Simulation summary

TiAuAl (space group Cmcm); r²SCAN; density of states within about 0.4 eV of the Fermi energy: 0.768 states/eV per atom
CrCu5 (space group Cmmm); PBEsol (remark: doubtful: it relaxed to a cell whose proportions differ from the given one's by over 8%); density of states within about 0.4 eV of the Fermi energy: 0.483 states/eV per atom; Voigt–Reuss–Hill shear modulus: 57.95 GPa; VRH-averaged elastic modulus E: 154.5 GPa; maximum zone-centre vibrational frequency of the computational cell: 270.7 1/cm; largest on-site spin moment: 3.121 μ_B; Poisson's ratio (Voigt–Reuss–Hill average): 0.333
Ga4Al2N4SbP (space group Cm), +1.5% biaxial strain in the (100) plane; r2SCAN+SOC; density of states within about 0.4 eV of the Fermi energy: 0.081 states/eV per atom; energy relative to the unstrained structure: 6.145 meV/atom; average in-plane stress (tensile positive): 4.338 GPa
rhombohedral iron cyanamide (space group R3̄m, no. 166), on the lattice of MnCN2; AM05; density of states within about 0.4 eV of the Fermi energy: 0.657 states/eV per atom; largest on-site spin moment: 3.433 μ_B
orthorhombic Ti₂NbCoIr₂Al₆ (space group Amm2, no. 38); OFR2; density of states within about 0.4 eV of the Fermi energy: 0.497 states/eV per atom; mixing energy relative to Ti₃CoIr₂Al₆ and Nb₃CoIr₂Al₆ in the Cmmm structure: -11.72 meV/atom
triclinic SrAgI₆ (space group P1̄, no. 2); r²SCAN; density of states within about 0.4 eV of the Fermi energy: 0.358 states/eV per atom
Ti2C (space group Fd-3m); SCAN; density of states within about 0.4 eV of the Fermi energy: 0.493 states/eV per atom
monoclinic Co₄AgRuAl₄ (space group P2/m, no. 10); PBEsol+SOC; density of states within about 0.4 eV of the Fermi energy: 0.901 states/eV per atom; largest on-site spin moment: 1.343 μ_B; maximum absolute site-resolved orbital moment m_orb: 0.060 μ_B; mixing energy relative to Co₂AgAl₂ and Co₂RuAl₂ in the R3̄m structure: 34.58 meV/atom
tetragonal cobalt digermanide (space group I4/mcm, no. 140); HSE06; density of states within about 0.4 eV of the Fermi energy: 0.278 states/eV per atom
cubic PdSn₂ (space group Fm3̄m, no. 225); SCAN+rVV10 (remark: doubtful); density of states within about 0.4 eV of the Fermi energy: 0.326 states/eV per atom
monoclinic Ca₄Sn₃As₅ (space group Cm, no. 8); BEEF-vdW; density of states within about 0.4 eV of the Fermi energy: 0.369 states/eV per atom
monoclinic Ta₂NbCN₂ (space group Cm, no. 8); PBEsol; density of states within about 0.4 eV of the Fermi energy: 0.405 states/eV per atom; Voigt–Reuss–Hill shear modulus: 216.2 GPa; VRH-averaged elastic modulus E: 533.6 GPa; maximum zone-centre vibrational frequency of the computational cell: 650.6 1/cm; mixing energy relative to Ta₂NbN₃ and Ta₂NbC₃ in the Amm2 structure: -29.59 meV/atom; Poisson's ratio (Voigt–Reuss–Hill average): 0.234